r2SCAN+rVV10 gives a bilayer of α-In2Se3-type In2S3 (fourfold side down) on α-In2Se3-type In2S3 (fourfold side up) with its upper layer shifted 5/12 of the cell's long diagonal from AcBbA AbBcA stacking (at -2% biaxial strain, sites lettered from the bottom, anions in capitals, AcBbA BcCaB is at 1/3) (remark: not checked against measurements; a layer's own planes slip at some shifts, so it may keep its form only by symmetry) an energy referenced to the AcBbA BcCaB stacking sequence of 7.94 meV per unit cell, an interlayer separation measured between the facing planes of atoms of 3.106 Å and an out-of-plane potential difference (top minus bottom, in vacuum) of 7.4 mV.